First-principles data

compound, symmetry, system, functional, remark, result, expt.
rhombohedral Y2Mn5Co12, "R-3m, #166", -, "r²SCAN+DMFT at 600 K with a fixed double counting, paramagnetic, from the conductivity under 0.5 eV", -, effective plasma frequency ωp from the DMFT optical spectral weight below 0.5 eV 4.67 eV, -
monoclinic Mn3Ga2O8, "C2/m, #12", -, "r²SCAN+U with the gap of HSE06, with independent particles", -, 365 nm k value of the film 0.37; optical constant n of the film at a wavelength of 365 nm 2.44, -
cubic GaP, -, -, r2SCAN, -, "fraction of the positive contribution to thermal expansion canceled by modes with negative Grüneisen parameters at 300 K (r2SCAN) 7 %; mean linear thermal expansion coefficient at 300 K within the full quasi-harmonic approximation (r2SCAN) 5.3 ×10⁻⁶ K⁻¹; maximum directional CTE α_max (r2SCAN, 300 K) 5.2 ×10⁻⁶ K⁻¹; min. directional CLTE (r2SCAN, 300 K) 5.2 ×10⁻⁶ K⁻¹; thermal expansion coefficient along the axis of lowest expansion at 300 K calculated with r2SCAN 5.2 ×10⁻⁶ K⁻¹", "linear thermal expansion coefficient 5.3 10⁻⁶/K (zincblende, single crystal, 300 K, n-type, 1-8e16 cm-3)"
monoclinic BiScS3, "P21/m, #11", -, Boltzmann equation in r²SCAN+D4, -, coherence fraction κC/(κP + κC) at 300 K from r2SCAN BTE calculations 3.40 %; direction-averaged lattice contribution to the thermal conductivity at 300 K from Boltzmann transport theory at the r2SCAN level 4.46 W/(m K); average frequency-normalised phonon broadening at 300 K from r2SCAN including dispersion interactions 1.9 %; minimum over directions of the lattice thermal conductivity κl at 300 K from r2SCAN Boltzmann transport 1.24 W/(m K); maximum-to-minimum directional phonon thermal conductivity ratio at 300 K from vdW-corrected r²SCAN 5.52, -
chalcopyrite CdGeP2, I-42d, "temperature: 300, mass of: Cd, mass: 24.3", "Boltzmann equation in r²SCAN, with Cd's mass set to 24.3", -, "wave-like tunneling fraction of the lattice thermal conductivity at 300 K from the Boltzmann transport equation in r2SCAN with the mass of one element altered 1.00 %; four-phonon contribution to the total scattering rate of heat-carrying phonons at 300 K with one element's mass modified (BTE, r2SCAN) 8.4 %; Λ50 at 300 K (phonon BTE, r2SCAN, mass of one element changed) 238.4 nm; lattice thermal conductivity along the a axis at 300 K from the Boltzmann transport equation in r2SCAN with the atomic mass of one element changed 22.69 W/(m K); b-direction κph at 300 K from the Peierls–Boltzmann equation at the r²SCAN level, with one element assigned a different atomic mass 22.69 W/(m K); c-axis lattice thermal conductivity at 300 K from the Boltzmann transport equation in r2SCAN with the atomic mass of one element altered 25.27 W/(m K)", -
Sr3Ga2O6, I4/mmm, -, HSE06, -, E_f -2.5 eV atom⁻¹, -
monoclinic ZrSnO4, "P2/c, #13", -, HSE06, -, computed band gap 5.2 eV, -
monoclinic AgMgGaTe3, "Cc, #9", -, r²SCAN+rVV10, -, net spin moment 0.0 μ_B/atom, -
rhombohedral Ba3NiO4, "R-3c, #167", -, "PBEsol+U, on the structure from r²SCAN, of the electrons alone, at long wavelengths", -, birefringence magnitude 0.089; refractive index (RI) 2.119, -
trigonal Ge2Se3, "P-31m, #162", reaction: release_Se, "the RPA on a reaction (on r²SCAN's orbitals, with some energies from vdW-DF-cx)", from its rivals, RPA energy of the decomposition reaction yielding solid selenium 0.73 eV per Se atom, -
TlSr4O5, I4/m, -, r²SCAN+rVV10, -, variation of reflectance R with polarisation at 633 nm 6 points, -
tetragonal Ag2ZnGeTe4, "I-4, #82", -, r²SCAN+rVV10, -, "lattice thermal conductivity along the most conductive direction at 300 K (BTE, r2SCAN) 1.25 W/(m K)", -
tetragonal NdZnGa3(100) surface, "I4mm, #107", -, r2SCAN, -, work function 4.0 eV, -
ZrSiSe, P4/nmm, (001) surface, r²SCAN+rVV10, -, work function 4.9 eV, -
tetragonal MnCo5Ga4, "P4/mmm, #123", temperature: 300, r2SCAN, "without scattering by electrons or spins; metallic, and in good metals electrons carry most of the heat; the lattice part leaves out scattering by electrons, so may be too high", "lattice thermal conductivity along the most conductive direction at 300 K (BTE, r2SCAN) 19.37 W/(m K); Tr(κL)/3 of the isotopically pure material at 300 K (BTE, r2SCAN functional) 17.94 W/(m K); r2SCAN-BTE κl ∥ a at 300 K 19.37 W/(m K); κL along b at 300 K (r2SCAN, phonon BTE) 19.37 W/(m K); lattice contribution to the c-axis thermal conductivity at 300 K from Boltzmann transport theory at the r2SCAN level 14.20 W/(m K)", -
orthorhombic Sc3BO6, "Pnma, #62", -, r²SCAN+rVV10, -, crystal density 3.73 g/cm³; ΔE vs. competing phases 35 meV atom⁻¹; E_coh 7.17 eV atom⁻¹, -